DFT results

formula; space group; case; method; result
Pt3Rh; P-6m2; -; r2SCAN+rVV10; "density of states N(E) averaged over approximately E_F ± 0.2 eV 1.801 states/eV per atom; mean magnitude of the group velocity on the Fermi surface 3.041 10⁵ m/s"
Mg2Sc2Rh3; R-3m; -; rSCAN; density of states N(E) averaged over approximately E_F ± 0.2 eV 0.422 states/eV per atom
La2InCuSi2; P-6m2; -; DFT (PBEsol); "density of states N(E) averaged over approximately E_F ± 0.2 eV 0.699 states/eV per atom; arithmetic mean of the Voigt and Reuss shear moduli 46.99 GPa; Hill-averaged Young's modulus 117.6 GPa; elastic tensor component C11 160.8 GPa; elastic tensor component C12 67.88 GPa; elastic tensor component C13 45.91 GPa"
CaY3; P-6m2; -; SCAN; "density of states N(E) averaged over approximately E_F ± 0.2 eV 1.737 states/eV per atom; mean magnitude of the group velocity on the Fermi surface 1.461 10⁵ m/s"
NbNi2Al3; P4/mmm; -; DFT (PBEsol); "density of states N(E) averaged over approximately E_F ± 0.2 eV 0.404 states/eV per atom; arithmetic mean of the Voigt and Reuss shear moduli 84.46 GPa; Hill-averaged Young's modulus 216.7 GPa; elastic tensor component C11 270.3 GPa; elastic tensor component C12 104.4 GPa; elastic tensor component C13 134.9 GPa"
Ta2PtGa3; R-3m; on the lattice of Ta2PtCu3; r2SCAN+SOC; density of states N(E) averaged over approximately E_F ± 0.2 eV 0.334 states/eV per atom
TiTa2Mn; P4/mmm; -; DFT (PBEsol); "density of states N(E) averaged over approximately E_F ± 0.2 eV 1.013 states/eV per atom; mean magnitude of the group velocity on the Fermi surface 3.972 10⁵ m/s; arithmetic mean of the Voigt and Reuss shear moduli 78.75 GPa; Hill-averaged Young's modulus 208.4 GPa; elastic tensor component C11 358.0 GPa; elastic tensor component C12 118.5 GPa"
Mo3AsP2; P-6m2; -; DFT (r2SCAN); "density of states N(E) averaged over approximately E_F ± 0.2 eV 0.408 states/eV per atom; orientationally averaged unscreened plasma frequency 5.288 eV; basal-plane Drude plasma energy ħω_p 4.991 eV; Drude plasma energy ħω_p along the c axis 5.836 eV; orientation-averaged ρλ product 11.65 10⁻¹⁶ Ω m²; product of resistivity and electron mean free path in the ab plane 13.11 10⁻¹⁶ Ω m²"
MgIr2Ga; P4/mmm; +0.75% biaxial strain in the (100) plane; DFT (PBEsol); "density of states N(E) averaged over approximately E_F ± 0.2 eV 0.303 states/eV per atom; mean magnitude of the group velocity on the Fermi surface 8.112 10⁵ m/s; elastic strain energy 1.803 meV per atom; ⟨σ_∥⟩ (tension positive) 2.775 GPa"
LuO3; Cmcm; -; TM; density of states N(E) averaged over approximately E_F ± 0.2 eV 1.075 states/eV per atom
MnP-type NiSi; Pnma; +1.5% uniaxial strain along [010]; HISS; "density of states N(E) averaged over approximately E_F ± 0.2 eV 0.163 states/eV per atom; elastic strain energy 1.372 meV per atom; stress along the uniaxial loading direction (positive for tension) 2.295 GPa"
ScCoFeGe2; I-4m2; -0.75% biaxial strain in the (001) plane; r2SCAN+rVV10; "density of states N(E) averaged over approximately E_F ± 0.2 eV 0.537 states/eV per atom; elastic strain energy 1.462 meV per atom; ⟨σ_∥⟩ (tension positive) -1.977 GPa"
Ta6C3N; R3; -; r2SCAN+SOC; density of states N(E) averaged over approximately E_F ± 0.2 eV 0.419 states/eV per atom
LaRu2Si2N; I4/mmm; +3% uniaxial strain along [110]; r2SCAN-L; "density of states N(E) averaged over approximately E_F ± 0.2 eV 0.233 states/eV per atom; elastic strain energy 7.155 meV per atom; stress along the uniaxial loading direction (positive for tension) 5.019 GPa"
Ti3Ir2Pt; P4/mmm; +1.2% biaxial strain in the (001) plane; DFT (r2SCAN); "density of states N(E) averaged over approximately E_F ± 0.2 eV 0.986 states/eV per atom; ⟨σ_∥⟩ (tension positive) 3.792 GPa"
Ru2NiAl3; P-3m1; -; mBEEF; density of states N(E) averaged over approximately E_F ± 0.2 eV 0.218 states/eV per atom